The neutral Ge_{Te} defect (site 4 of 4) in Ge7SSe2Te4 (space group Cm, No. 8) (42-atom simulation cell) was studied in TASK (remark: doubtful: the k-points may have missed a band edge, or a crossing of bands), where its calculated ε(lowest unoccupied) − ε(highest occupied) equals 0.189 eV. The (010) face of Li3OsO4 (space group C2/m, No. 12) (film 5.8 angstroms in thickness) was studied in PBEsol (remark: not the ground state), where its electronic density of states near the Fermi level (within about 0.2 eV) equals 0.388 states/eV per atom and its spin polarisation in the vicinity of the Fermi level equals -14.10 %. Within r²SCAN, Zr4SnPN2 (space group P-6m2) is found to have an electronic density of states near the Fermi level (within about 0.4 eV) of 0.374 states/eV per atom. Within PET-MAD-S 1.6 (machine-learned potential), the neutral La_{Ca} defect in CaLa2SbN (space group P4/mmm, No. 123) (40-atom cell, chemical potentials of the pure elements) is found to have an energy of formation of 0.08 eV. Within HSE06, the (001) face of ZrBi (space group P213, No. 198) (film 8.6 angstroms in thickness) (remark: doubtful: it includes the strain energy of another functional's geometry) is found to have a surface energy γ of 0.99 J m-2. Within vdW-DF-C09, the neutral V_{Rb} defect (16-fold site) in Rb5Hg19 (space group I4/m, No. 87) (24-atom host supercell, Rb-rich regime) (remark: doubtful: it includes the strain energy of another functional's geometry) is found to have an energy of formation of 2.99 eV. Within HSE06, the (001) face of SrMgSn (space group Pnma, No. 62) (film 17.5 angstroms in thickness) is found to have a calculated VBM–CBM gap of 0.34 eV. Within r²SCAN, the (0001) face of Pt2Ga2Al (space group P-3m1, No. 164) (film 10.3 angstroms in thickness) is found to have an avg. NN distance r_NN of 2.543 Å, a height difference between the highest and lowest nuclei in the film of 8.675 Å and a separation of the closest pair of atoms of 2.503 Å.